Compound & Symmetry & Case & Functional & Step in an electron's potential energy across the fault (going towards the cation face) [eV] \\
\hline
SiC & P63mc & extrinsic stacking fault on (0001) & LDA on r²SCAN geometries & -0.376 \\
aluminum nitride & F$\bar{4}$3m & (111) extrinsic stacking fault & PBEsol on r²SCAN geometries & 0.476 \\
CdS & F-43m & coherent twin boundary on (111), a rotation twin & HSE06 on r²SCAN geometries & 0.039 \\